Calculations on oxygen vacancy (V_O) in low-density amorphous InGaZnO$_{4}$ (ρ = 4.75 g/cm³) (sample average) with HSE06 (relaxed in HSE06) (remark: a learned potential made the glass; not checked against measurements) yield an activation energy for long-range migration out of the deepest trap site, charge +2 of 1.62 eV.